First-principles data

Compound & Space group & Case & Method & Remark & Result \\
\hline
orthorhombic Ru$_2$Pt (001) surface & Immm & t$_{film}$ = 4.1 Å & DFT-PBE & - & vacuum work function 4.25 eV \\
Heusler LuAu$_2$In (110) surface & - & t$_{film}$ = 9.8 Å & DFT-PBE & - & surface energy γ 0.88 J/m² \\
orthorhombic Zn$_5$S$_3$SeTe & Imm2 & - & DFT (LDA) & - & computed E$_g$^dir 1.020 eV \\
rhombohedral MgGeSi$_2$O$_6$ & R3 & two-dimensional crystal, 1-layer & MS2 & - & computed E$_g$^dir 3.937 eV \\
Sn2S3Te & Ima2 & Cl substituting for S (site 1 of 2), 1 in 12 & PBEsol+D3(BJ) & doubtful: it includes the strain energy of another functional's geometry & energy of substitution -0.64 eV \\
MnP$_2$GeSe$_6$ & - & neutral Se vacancy ($\mathrm{V_{Se}}$) in a sheet, 30-site supercell, all Δμ = 0 relative to the elemental phases & SevenNet-0 (machine-learned potential) & - & formation enthalpy 0.35 eV \\
trigonal Ti$_2$HfCN$_2$ & P3m1 & neutral C vacancy ($\mathrm{V_{C}}$), 24-site supercell & DFT-r2SCAN & - & average nearest-neighbor outward relaxation at the defect site 0.065 Å; maximum change in position of a host atom 0.094 Å \\
Cs2NiF6 & Fm-3m & - & PET-OMAD-S (machine-learned potential) & - & average volume per atom 19.3 Å³ per atom \\
monoclinic GeSn$_3$Si$_2$N$_8$ & Pm & - & PET-OMat-S (machine-learned potential) & - & formation enthalpy -0.19 eV per atom \\
MnP-type FeP & Pnma & Te replacing P ($\mathrm{Te_{P}}$), (001)-oriented, in-plane biaxial strain of +4.5%, 1 of 16 sites doped & DFT-PBEsol & - & DOS within ~0.4 eV of E$_F$ 0.577 states/eV per atom; spin polarization ratio near the Fermi energy -4.56 %; total spin magnetic moment of the cell 0.709 μB; maximum site-projected spin moment 0.753 μB \\
Pt4NiSi5 & P3m1 & - & DFT-PBE & - & formation enthalpy -0.46 eV per atom \\
CsC8 & P6/mmm & (10-10) surface, 4.3 Å film & DFT-PBEsol & - & vacuum work function 4.20 eV \\